crystal & space group & case & method & remark & mean electron effective mass [electron masses] \\
\hline
tetragonal AgCd$_{2}$AlSe$_{4}$ & I-42m & - & LDA & - & 0.08 \\
ScGa2Al2N5 & R3m & - & HSE06 & - & 0.25 \\
tetragonal Ba$_{3}$CaSe$_{4}$ & P4/mmm & - & r2SCAN & - & 0.44 \\
CaPbHfZrO6 & Cm & - & r²SCAN+rVV10 & - & 0.55 \\
rhombohedral CdB$_{2}$PbO$_{6}$ & R-3 & - & LDA+U & - & 0.49 \\
trigonal Ba$_{3}$Se$_{2}$Te & P-3m1 & - & PBEsol & - & 0.38 \\
monoclinic TiSnPtSe$_{6}$ & Cm & - & r²SCAN+D3(BJ) & doubtful & 1.28 \\
Cd3In2GaAs3S3 & Cm & - & HSE06 & - & 0.08 \\
monoclinic Ag$_{3}$Al$_{2}$GaO$_{6}$ & C2/m & - & TASK & - & 0.51 \\
monoclinic Mg$_{2}$ZrTiO$_{6}$ & C2/m & - & LDA & doubtful & 0.92 \\
orthorhombic PbZn$_{2}$Te$_{3}$ & Imm2 & - & r2SCAN & - & 0.50 \\
monoclinic CdSnO$_{3}$ & P2$_{1}$/m & - & r²SCAN+D3(BJ) & - & 0.23 \\
Na2SnGeCl6 & R3 & - & mBEEF & - & 1.26 \\
rhombohedral HgHfF$_{6}$ & R-3 & - & r2SCAN & doubtful: it relaxed to a cell whose proportions differ from the given one's by over 8% & 0.75 \\
orthorhombic K$_{4}$Na$_{2}$Li$_{2}$Te$_{3}$Se & Fmm2 & - & r2SCAN & - & 0.26 \\
trigonal SrAl$_{2}$C$_{2}$ & P-3m1 & - & LDA & - & 0.35 \\
rhombohedral MgCd$_{4}$Se$_{5}$ & R3m & - & r2SCAN & - & 0.12 \\
trigonal RbIrSe$_{2}$ & P-3m1 & - & rSCAN & - & 0.37 \\
ZnCdC2N4 & R-3m & 1 + 1 superlattice & r2SCAN & - & 0.68 \\
tetragonal Li$_{2}$InGaSe$_{4}$ & I-4 & - & PBEsol & - & 0.22 \\
Mg2SiGeP4 & I-4 & - & PBEsol & - & 0.40 \\
rhombohedral Na$_{2}$LaO$_{6}$I & R-3 & - & TASK & - & 0.80 \\
K4SeS3 & P3m1 & - & LDA & - & 0.53 \\
monoclinic Hg$_{3}$NCl$_{3}$ & Pm & - & PBEsol & - & 0.20 \\
RaAuSeF & P4/nmm & - & r2SCAN & - & 0.21 \\
monoclinic Cd$_{2}$Ge$_{2}$AsP$_{3}$ & C2 & - & r2SCAN & - & 0.08 \\
tetragonal Hg$_{2}$SiGeP$_{4}$ & I-4 & - & OFR2 & - & 0.07 \\
tetragonal AgCuZnTiSe$_{4}$ & I-4 & - & HSE12 & - & 0.70 \\
monoclinic LaLuY$_{2}$O$_{6}$ & Pm & - & r2SCAN & - & 1.20 \\
orthorhombic PbLaKSeTe$_{2}$ & Cmcm & - & r2SCAN & - & 1.38 \\
tetragonal AgCuTlInS$_{4}$ & I-4 & - & HSE06 & - & 0.10 \\
trigonal FrAu$_{3}$S$_{2}$ & P-3m1 & - & SCAN+rVV10 & - & 0.32 \\